GaPt2Zr2Sb in I-42d, no. 122, selenium-on-antimony substitution (SeSb), in the growth that favours it most by r²SCAN with HSE06 band edges -> formation energy with Fermi level at valence band top (charge +1) 0.60 eV, formation energy with Fermi level at valence band top (charge 0) 1.89 eV
NbMg2LaN4 in Pmn2_1, no. 31, niobium-site vacancy (VNb) by HSE (remark: further charges may be stable) -> transition level above valence band (+3/+1) 1.28 eV, transition level below conduction band (+3/+1) 2.22 eV, transition level above valence band (+1/-1) 2.33 eV, transition level below conduction band (+1/-1) 1.17 eV, transition level above valence band (-1/-5) 2.60 eV, transition level below conduction band (-1/-5) 0.90 eV